DFT results

| compound | symmetry | theory | calculated excess of the optical onset over the energy gap [eV] | direct optical absorption onset E_onset at 10 μm⁻¹ [eV] | direct-transition absorption coefficient α(589 nm) [per μm] | η_max of an ideal 0.5 μm thick solar cell (direct transitions only) [%] |
|---|---|---|---|---|---|---|
| monoclinic Fe2Ba2LiN3 | C2/c | r2SCAN shifted to the HSE06 gap | 0.13 | 2.02 | 16 | 27.3 |
| SrZn2P2 | I4/mmm | r2SCAN shifted to the HSE06 gap | 0.61 | 2.81 | 3.8 | 16.2 |
| monoclinic RuNiNa4O6 | C2 | r2SCAN+U shifted to the HSE06 gap | 0.01 | 2.07 | 16 | 21.0 |
| triclinic MnBa2TlCl8 | P-1 | r2SCAN+U+rVV10 shifted to the HSE06 gap | 0.04 | 2.63 | 9.2 | 23.9 |
| tetragonal BiCa2Cs2As | P4mm | r2SCAN+rVV10 shifted to the HSE06 gap | 0.16 | 2.45 | 2.2 | 21.5 |
| trigonal KRbSeS | P3m1 | r2SCAN+rVV10 shifted to the HSE06 gap | 0.58 | 4.33 | 0.00 | 6.4 |
| monoclinic TlFe3C4O12 | C2 | r2SCAN+U shifted to the HSE06 gap | 0.01 | 3.23 | 6.0 | 18.1 |
| monoclinic TaTlOBr2Cl2 | C2 | r2SCAN+rVV10 shifted to the HSE06 gap | 0.47 | 3.22 | 0.00 | 5.5 |